We ran r²SCAN+rVV10 and r²SCAN on Sr2B2S5 [P1] (remark: signs depend on the cell's orientation) and found that its piezoelectric stress coefficient (e11) is 0.12 C/m², its piezoelectric stress coefficient (e12) is 0.05 C/m², its piezoelectric stress coefficient (e13) is 0.14 C/m², its piezoelectric stress coefficient (e14) is -0.02 C/m², its piezoelectric stress coefficient (e15) is 0.01 C/m² and its piezoelectric stress coefficient (e16) is 0.07 C/m².
We ran r2SCAN on Cu2ZnSnSeS3 [P1] (remark: signs depend on the cell's orientation) and found that its piezoelectric stress coefficient (e31) is -0.04 C/m², its piezoelectric stress coefficient (e32) is 0.01 C/m², its piezoelectric stress coefficient (e33) is -0.01 C/m², its piezoelectric stress coefficient (e34) is 0.00 C/m², its piezoelectric stress coefficient (e35) is 0.00 C/m² and its piezoelectric stress coefficient (e36) is 0.16 C/m².
We ran r2SCAN on CaCr2O7 (calcium chromium oxide) [P2_1] (remark: signs depend on the cell's orientation) and found that its piezoelectric stress coefficient (e14) is 0.01 C/m², its piezoelectric stress coefficient (e16) is -0.04 C/m², its piezoelectric stress coefficient (e21) is -0.12 C/m², its piezoelectric stress coefficient (e22) is -0.04 C/m², its piezoelectric stress coefficient (e23) is -0.19 C/m² and its piezoelectric stress coefficient (e25) is -0.01 C/m².
We ran r2SCAN on K2Sn2O3 [I213] (remark: signs depend on the cell's orientation) and found that its piezoelectric stress coefficient (e14) is -0.04 C/m².
We ran r2SCAN on ordered ZnW0.5Mo0.5N2 [P-6m2] (remark: signs depend on the cell's orientation) and found that its piezoelectric stress coefficient (e22) is 0.33 C/m².
When K6MnS4 [P63mc] is calculated with r²SCAN+rVV10 and HSE06 (remark: signs depend on the cell's orientation), the piezoelectric stress coefficient (e15) is 0.05 C/m², the piezoelectric stress coefficient (e31) is 0.13 C/m² and the piezoelectric stress coefficient (e33) is -0.37 C/m².
When ZnNi2IrO6 (zinc nickel iridium oxide) [R3] is calculated with r²SCAN+U and HSE06 (remark: signs depend on the cell's orientation), the piezoelectric stress coefficient (e11) is -0.44 C/m², the piezoelectric stress coefficient (e14) is -0.08 C/m², the piezoelectric stress coefficient (e15) is -0.94 C/m², the piezoelectric stress coefficient (e22) is -0.96 C/m², the piezoelectric stress coefficient (e31) is -0.75 C/m² and the piezoelectric stress coefficient (e33) is -0.27 C/m².
We ran r²SCAN+U and HSE06 on BaLaMnNbO6 [P1] (remark: signs depend on the cell's orientation) and found that its piezoelectric stress coefficient (e31) is -0.06 C/m², its piezoelectric stress coefficient (e32) is -0.39 C/m², its piezoelectric stress coefficient (e33) is -1.24 C/m², its piezoelectric stress coefficient (e34) is 0.48 C/m², its piezoelectric stress coefficient (e35) is -0.04 C/m² and its piezoelectric stress coefficient (e36) is 0.09 C/m².
When BaGa4Se7 (barium gallium selenide) [Pc] is calculated with r²SCAN+rVV10 and r²SCAN (remark: signs depend on the cell's orientation), the piezoelectric stress coefficient (e11) is -0.38 C/m², the piezoelectric stress coefficient (e12) is 0.04 C/m², the piezoelectric stress coefficient (e13) is 0.14 C/m², the piezoelectric stress coefficient (e15) is 0.02 C/m², the piezoelectric stress coefficient (e24) is -0.09 C/m² and the piezoelectric stress coefficient (e26) is -0.05 C/m².
We ran r²SCAN+rVV10 and r²SCAN on B2S2O9 [C2] (remark: signs depend on the cell's orientation) and found that its piezoelectric stress coefficient (e34) is -0.09 C/m² and its piezoelectric stress coefficient (e36) is -0.05 C/m².
We ran r²SCAN+rVV10 and r²SCAN on MgAl2TeSe3 [P1] (remark: signs depend on the cell's orientation) and found that its piezoelectric stress coefficient (e31) is -0.01 C/m², its piezoelectric stress coefficient (e32) is 0.06 C/m², its piezoelectric stress coefficient (e33) is -0.03 C/m², its piezoelectric stress coefficient (e34) is 0.01 C/m², its piezoelectric stress coefficient (e35) is -0.04 C/m² and its piezoelectric stress coefficient (e36) is 0.19 C/m².
When Cu2CdSiS4 [Pmn2_1] is calculated with r2SCAN (remark: signs depend on the cell's orientation), the piezoelectric stress coefficient (e15) is -0.17 C/m², the piezoelectric stress coefficient (e24) is -0.12 C/m², the piezoelectric stress coefficient (e31) is -0.19 C/m², the piezoelectric stress coefficient (e32) is -0.22 C/m² and the piezoelectric stress coefficient (e33) is 0.36 C/m².
We ran r²SCAN+rVV10 and r²SCAN on MgAl2Te2Se2 [P1] (remark: signs depend on the cell's orientation) and found that its piezoelectric stress coefficient (e31) is -0.03 C/m², its piezoelectric stress coefficient (e32) is 0.02 C/m², its piezoelectric stress coefficient (e33) is -0.01 C/m², its piezoelectric stress coefficient (e34) is 0.04 C/m², its piezoelectric stress coefficient (e35) is 0.02 C/m² and its piezoelectric stress coefficient (e36) is -0.16 C/m².
When Sr2BiAlTe5 (strontium bismuth aluminum telluride) [Cmc2_1] is calculated with r²SCAN+rVV10 and r²SCAN (remark: signs depend on the cell's orientation), the piezoelectric stress coefficient (e15) is 0.30 C/m², the piezoelectric stress coefficient (e24) is 0.02 C/m², the piezoelectric stress coefficient (e31) is 0.19 C/m², the piezoelectric stress coefficient (e32) is 0.50 C/m² and the piezoelectric stress coefficient (e33) is -0.07 C/m².
We ran r2SCAN on ScSnO2F [P4mm] (remark: signs depend on the cell's orientation) and found that its piezoelectric stress coefficient (e15) is 0.12 C/m², its piezoelectric stress coefficient (e31) is 0.30 C/m² and its piezoelectric stress coefficient (e33) is -0.81 C/m².
We ran r2SCAN on MoO3 [Pna21] (remark: signs depend on the cell's orientation) and found that its piezoelectric stress coefficient (e15) is 0.60 C/m², its piezoelectric stress coefficient (e24) is 0.02 C/m², its piezoelectric stress coefficient (e31) is -2.09 C/m², its piezoelectric stress coefficient (e32) is -2.00 C/m² and its piezoelectric stress coefficient (e33) is 2.87 C/m².